Simulation summary

Tl$_{3}$Pb$_{2}$NbS$_{6}$ (No. 12) by r²SCAN+rVV10 => electron mass (at 15° from [101]) 1.3 m_e, electron mass (along b) 1.7 m_e, electron mass (at 12° from [10−1]) 1.8 m_e
ThRb2I4Br2 (C2/m) by r²SCAN+rVV10 => electron mass (along b) 3.0 m_e, electron mass (at 3° from c) 3.9 m_e, electron mass (at 3° from the normal to the bc plane) 12 m_e
K$_{2}$SnCl$_{4}$F$_{2}$ (No. 12) by r²SCAN+rVV10 => electron mass (along b) 0.55 m_e, electron mass (normal to the ab plane) 0.67 m_e, electron mass (along a) 1.3 m_e
(NH$_{4}$)$_{2}$MgF$_{4}$ (No. 14) by r²SCAN+rVV10 => electron mass (along b) 0.54 m_e, electron mass (at 15° from c) 0.55 m_e, electron mass (at 15° from the normal to the bc plane) 0.59 m_e
Cu$_{2}$Ga$_{2}$TeSe$_{3}$ (No. 5) by DFT (r2SCAN) => electron mass (at 11° from a) 0.085 m_e, electron mass (along b) 0.089 m_e, electron mass (at 11° from the normal to the ab plane) 0.096 m_e
K$_{2}$PuS$_{3}$ (No. 12) by r²SCAN+rVV10 => electron mass (along a) 5.4 m_e, electron mass (along b) 20 m_e
SrRe2O8 (P-3m1) by r²SCAN+rVV10 => electron mass (in the ab plane) 1.8 m_e, electron mass (along c) 2.4 m_e
AgNi(SO$_{4}$)$_{2}$ (No. 2) by r²SCAN+U => electron mass (at 16° from [111]) 5.9 m_e, electron mass (at 22° from [1−1−1]) 20 m_e, electron mass (at 10° from [01−1]) 31 m_e
KAcTe$_{2}$ (No. 166) by r²SCAN+rVV10 => electron mass (in the ab plane) 0.45 m_e, electron mass (along c) 0.60 m_e
K$_{2}$CaCu$_{2}$Br$_{6}$ (No. 12) by r²SCAN+rVV10 => electron mass (along b) 0.35 m_e, electron mass (along a) 0.48 m_e, electron mass (normal to the ab plane) 0.56 m_e
CaHf(PO$_{4}$)$_{2}$ (No. 62) by DFT (r2SCAN) => electron mass (along b) 3.2 m_e, electron mass (along a) 18 m_e, electron mass (along c) 25 m_e
Sr$_{2}$OsO$_{6}$ (No. 14) by DFT (r2SCAN) => electron mass (at 12° from a) 1.2 m_e, electron mass (along b) 2.0 m_e, electron mass (at 12° from the normal to the ab plane) 3.1 m_e